Within TPSS, ordered W0.75Mo0.25Se2 (space group Imm2, no. 44) ((010) biaxial strain, ε = -0.75%) is found to have a computed direct band gap of 1.155 eV.